Calculated properties

crystal; case; functional; remark; bond length S-C [Å]; height above the adsorbate-free surface's top heavy atom [Å]
Si(100)-(2×1), with one OH and one H on each dimer, and every OH on the same side of the row; "S atom (in COS; bonded to C) of reacted COS (inserted into a surface Si-Si bond), coverage 0.85 per nm²"; r²SCAN+rVV10; "the surface is metastable, as it has a lower form; other products may be lower"; 1.64; 1.0